We ran ωB97M-V//ωB97X-D3(BJ) on gaseous HfCl(OH)2 (name: chlorodihydroxohafnium) and found that its cation energy change on optimisation from the neutral molecule's geometry is -0.25 eV and its energy change on structural relaxation of the anion after vertical electron attachment is -0.14 eV.
We ran ωB97M-V//ωB97X-D3(BJ) on gaseous CoI(CO)3 (name: tricarbonyliodocobalt) (remark: a ground state's spin is unsure; spin-contaminated) and found that its cation energy change on optimisation from the neutral molecule's geometry is -0.37 eV.
We ran ωB97M-V//ωB97X-D3(BJ) on gaseous WF5Cl (name: chloropentafluorotungsten) and found that its cation energy change on optimisation from the neutral molecule's geometry is -1.28 eV and its energy change on structural relaxation of the anion after vertical electron attachment is -0.39 eV.
We ran ωB97M-V//ωB97X-D3(BJ) on gaseous AlH2(tBu) (name: (tert-butyl)dihydridoaluminium) and found that its cation energy change on optimisation from the neutral molecule's geometry is -0.91 eV.
When gaseous SnH3(CF3) (name: trihydrido(trifluoromethyl)tin) is calculated with ωB97M-V//ωB97X-D3(BJ), the cation energy change on optimisation from the neutral molecule's geometry is -1.36 eV.
We ran ωB97M-V//ωB97X-D3(BJ) on gaseous GeF(dmamp) (name: (1-dimethylamino-2-methyl-2-propoxo)fluorogermanium) and found that its cation energy change on optimisation from the neutral molecule's geometry is -0.67 eV.
When gaseous PH2Me (name: methylphosphine) is calculated with ωB97M-V//ωB97X-D3(BJ), the cation energy change on optimisation from the neutral molecule's geometry is -0.68 eV.
We ran ωB97M-V//ωB97X-D3(BJ) on gaseous MgClBr (name: bromochloromagnesium) and found that its cation energy change on optimisation from the neutral molecule's geometry is -0.33 eV and its energy change on structural relaxation of the anion after vertical electron attachment is -0.53 eV.
We ran ωB97M-V//ωB97X-D3(BJ) on gaseous RuF(CO)2 (name: dicarbonylfluororuthenium) (remark: a ground state's spin is unsure) and found that its cation energy change on optimisation from the neutral molecule's geometry is -0.82 eV.
When gaseous CoCp(C2H4) (name: (cyclopentadienyl)(ethylene)cobalt) is calculated with ωB97M-V//ωB97X-D3(BJ), the cation energy change on optimisation from the neutral molecule's geometry is -0.61 eV.
When gaseous SnMe(OMe)2 (name: dimethoxo(methyl)tin) is calculated with ωB97M-V//ωB97X-D3(BJ), the cation energy change on optimisation from the neutral molecule's geometry is -1.02 eV and the energy change on structural relaxation of the anion after vertical electron attachment is -0.64 eV.
When gaseous IrCp(C2H4)(CO) (name: carbonyl(cyclopentadienyl)(ethylene)iridium) is calculated with ωB97M-V//ωB97X-D3(BJ), the cation energy change on optimisation from the neutral molecule's geometry is -0.43 eV.
We ran ωB97M-V//ωB97X-D3(BJ) on gaseous MgH(iPr) (name: hydrido(isopropyl)magnesium) and found that its cation energy change on optimisation from the neutral molecule's geometry is -0.62 eV.
We ran ωB97M-V//ωB97X-D3(BJ) on gaseous AlMe3(CO) (name: carbonyltrimethylaluminium) and found that its cation energy change on optimisation from the neutral molecule's geometry is -0.88 eV.
When gaseous RuF2 (name: ruthenium difluoride) is calculated with ωB97M-V//ωB97X-D3(BJ), the cation energy change on optimisation from the neutral molecule's geometry is -0.24 eV and the energy change on structural relaxation of the anion after vertical electron attachment is -0.10 eV.
When gaseous SiHF3 (name: trifluorosilane) is calculated with ωB97M-V//ωB97X-D3(BJ), the cation energy change on optimisation from the neutral molecule's geometry is -1.31 eV.
When gaseous EtPO3H2 (name: ethylphosphonic acid) is calculated with ωB97M-V//ωB97X-D3(BJ), the cation energy change on optimisation from the neutral molecule's geometry is -0.74 eV.
We ran ωB97M-V//ωB97X-D3(BJ) on gaseous RhH(CO)2 (name: dicarbonylhydridorhodium) and found that its cation energy change on optimisation from the neutral molecule's geometry is -0.29 eV and its energy change on structural relaxation of the anion after vertical electron attachment is -0.19 eV.
When gaseous TiCl2(OtBu) (name: (tert-butoxo)dichlorotitanium) is calculated with ωB97M-V//ωB97X-D3(BJ), the cation energy change on optimisation from the neutral molecule's geometry is -0.36 eV.
We ran ωB97M-V//ωB97X-D3(BJ) on gaseous AsH2Br (name: bromoarsine) and found that its cation energy change on optimisation from the neutral molecule's geometry is -0.32 eV.
When gaseous AlH2(OtBu) (name: (tert-butoxo)dihydridoaluminium) is calculated with ωB97M-V//ωB97X-D3(BJ), the cation energy change on optimisation from the neutral molecule's geometry is -0.65 eV.
We ran ωB97M-V//ωB97X-D3(BJ) on gaseous NbF5(C2H4) (name: (ethylene)pentafluoroniobium) (remark: DFT may falsely share the charge between the ion's pieces) and found that its cation ΔE_relax (neutral geometry → loosely bound fragments) is -1.58 eV.
When gaseous BH(NH3) (name: amminehydridoboron) is calculated with ωB97M-V//ωB97X-D3(BJ) (remark: a ground state's spin is unsure), the cation energy change on optimisation from the neutral molecule's geometry is -0.41 eV.
We ran ωB97M-V//ωB97X-D3(BJ) on gaseous ZnEt(NiPr2) (name: (diisopropylamido)(ethyl)zinc) and found that its cation energy change on optimisation from the neutral molecule's geometry is -0.24 eV.
When gaseous RuMeF (name: fluoro(methyl)ruthenium) is calculated with ωB97M-V//ωB97X-D3(BJ), the cation energy change on optimisation from the neutral molecule's geometry is -0.97 eV.
When gaseous ReI5 (name: rhenium pentaiodide) is calculated with ωB97M-V//ωB97X-D3(BJ) (remark: a ground state's spin is unsure; spin-contaminated), the positive-ion energy change on relaxing from the neutral's geometry (ion undergoes rearrangement) is -0.38 eV.
We ran ωB97M-V//ωB97X-D3(BJ) on gaseous Ge(OH)(Me-amd) (name: (N,N'-dimethylacetamidinato)(hydroxo)germanium) and found that its cation energy change on optimisation from the neutral molecule's geometry is -0.57 eV.
When gaseous PtCl(CO) (name: carbonylchloroplatinum) is calculated with ωB97M-V//ωB97X-D3(BJ), the cation energy change on optimisation from the neutral molecule's geometry is -0.53 eV and the energy change on structural relaxation of the anion after vertical electron attachment is -0.15 eV.
When gaseous SiH3(NSi2H6) (name: trisilylamine (TSA)) is calculated with ωB97M-V//ωB97X-D3(BJ), the cation energy change on optimisation from the neutral molecule's geometry is -0.53 eV.
When gaseous SiH2FCl (name: chlorofluorosilane) is calculated with ωB97M-V//ωB97X-D3(BJ), the cation energy change on optimisation from the neutral molecule's geometry is -0.29 eV.
We ran ωB97M-V//ωB97X-D3(BJ) on gaseous TaEtCl3 (name: trichloro(ethyl)tantalum) and found that its positive-ion energy change on relaxing from the neutral's geometry (ion undergoes rearrangement) is -0.50 eV.
We ran ωB97M-V//ωB97X-D3(BJ) on gaseous ZnCl2(thf) (name: dichloro(tetrahydrofuran)zinc) and found that its cation energy change on optimisation from the neutral molecule's geometry is -0.89 eV.